First-principles data

When an O atom (bonded to 3 Ga; 2.81 Å from the defect) at an O vacancy holding one H (charge +1; as H on metal; the missing O was bonded to 1 In and 2 Ga; nearest metals Ga at 1.8 Å, Ga at 2.2 Å, In at 3.3 Å, In at 3.4 Å and Ga at 3.5 Å) in amorphous In-Ga-Zn oxide (In:Ga:Zn = 1:2:1) is calculated with r²SCAN (remark: such values missed their lab check; a learned potential made the glass), the C_Q(¹⁷O) is 5.55 MHz and the quadrupole asymmetry parameter η is 0.54.

We ran HSE06 on r2SCAN geometries on anatase TiO2:F (I41/amd) with F_O on 3.12% of O sites, 1.8×10²¹ cm⁻³ (periodic array of neutral dopants, at the undoped r2SCAN lattice, no spin-orbit coupling) (remark: not checked against measurements) and found that its penetration of the Fermi level into the rigid conduction band of the undoped host filled with as many electrons is 0.495 eV and its rigid-band DOS at EF of the host at the same n-type carrier concentration is 7.6e+21 per eV per cm³.